Crystal & Symmetry & System & Functional & Remark & Result & observed \\
\hline
MnCo$_4$Ga$_3$ & R$\bar{3}$m & - & LDA & doubtful: it includes the strain energy of another functional's geometry & ΔE$_f$ -0.28 eV atom⁻¹ & - \\
GeSe$_2$ & P3$_1$21 & - & HSE06 & - & density ρ 4.626 g cm⁻³; mean distance to the closest neighbouring atom 2.376 Å; a-axis length 6.215 Å; c lattice constant 7.421 Å; avg. distance from Se to its 2 NNs 2.381 Å & GeSe2 (orthorhombic): density 4.345 g/cm³ \\
GaAl$_2$PAs$_2$ & I$\bar{4}$m2 & biaxially strained by +3.6% in the (001) plane, cell otherwise fixed & DD-RSH-CAM & - & calculated band gap 1.73 eV & - \\
TaTiCo & Ima2 & - & EAM (force field) & - & cell volume per atom 15.6 Å^3/atom & - \\